| crystal | system | method | remark | result |
|---|---|---|---|---|
| a-SiO2 slab with 4.1 surface OH per nm² | MoCl5 adsorbed on a full inhibitor layer of butanoic acid (bound by nPrCOOH + OH* → C4H7O2* + H2O; 3.4 per nm²), less one molecule per cell,, cell footprint 1.45 nm² | transition-state theory on optB88-vdW//r2SCAN+rVV10 | not checked against measurements; one patch of a glass that a learned potential made; the slab has a lower form; with estimated vibrations | Arrhenius activation energy of molecular desorption (400 °C) 1.27 eV; log10 of the rate constant of molecular desorption in s⁻¹ (250 °C) 5.5; log10 of the rate constant of molecular desorption in s⁻¹ (400 °C) 8.3; log10 of the rate constant of molecular desorption in s⁻¹ (550 °C) 10.0 |
| a-Si3N4 with 4.3 NH2/nm² and 4.3 NH/nm² | HfCl4 adsorbed on a full inhibitor layer of methanesulfonic acid (bound by MeSO3H + NH2* → CH3SO3* + NH3; 3.4 per nm²), less one molecule per cell,, cell footprint 1.16 nm² | transition-state theory on rev-vdW-DF2//r2SCAN+rVV10 | not checked against measurements; a better pose may have been missed; one patch of a glass that a learned potential made; the slab has a lower form; with estimated vibrations | Arrhenius activation energy of molecular desorption (250 °C) 1.07 eV; log10 of the rate constant of molecular desorption in s⁻¹ (150 °C) 5.5; log10 of the rate constant of molecular desorption in s⁻¹ (250 °C) 7.9; log10 of the rate constant of molecular desorption in s⁻¹ (350 °C) 9.6 |
| clean W(110) surface | MoCl5 adsorbed on a full inhibitor layer of 3-hexyne (bound by hexyne → C6H9* + ½ H2; 3.4 per nm²), less one molecule per cell,, cell footprint 1.48 nm² | transition-state theory on r2SCAN+rVV10 | not checked against measurements; with estimated vibrations | Arrhenius activation energy of molecular desorption (400 °C) 4.81 eV; log10 of the prefactor of molecular desorption in s⁻¹ (400 °C) 18.7; log10 of the rate constant of molecular desorption in s⁻¹ (250 °C) -27.7; log10 of the rate constant of molecular desorption in s⁻¹ (400 °C) -17.3; log10 of the rate constant of molecular desorption in s⁻¹ (550 °C) -10.8 |
| clean Ru(0001) surface | HfCl4 adsorbed on a full inhibitor layer of HCOOH (bound by HCOOH → CHO2* + ½ H2; 7.6 per nm²), less one molecule per cell,, cell footprint 1.57 nm² | transition-state theory on rev-vdW-DF2//r2SCAN+rVV10 | not checked against measurements; the inhibitors move aside, over an unknown barrier; with estimated vibrations | Arrhenius activation energy of molecular desorption (250 °C) 1.51 eV; log10 of the rate constant of molecular desorption in s⁻¹ (150 °C) -1.0; log10 of the rate constant of molecular desorption in s⁻¹ (250 °C) 2.4; log10 of the rate constant of molecular desorption in s⁻¹ (350 °C) 4.8 |
| a-Al2O3 slab with 7.2 surface OH per nm² | tetrakis(ethylmethylamido)hafnium adsorbed, cell footprint 2.22 nm² | transition-state theory on HSE06-D3(BJ)//r2SCAN+rVV10 | not checked against measurements; includes a surface proton's move; one patch of a glass that a learned potential made; the slab has a lower form | Arrhenius activation energy of molecular desorption (250 °C) 1.50 eV; log10 of the rate constant of molecular desorption in s⁻¹ (150 °C) 4.5; log10 of the rate constant of molecular desorption in s⁻¹ (250 °C) 7.9; log10 of the rate constant of molecular desorption in s⁻¹ (350 °C) 10.2; log10 of the rate constant of molecular desorption in s⁻¹ (450 °C) 11.9 |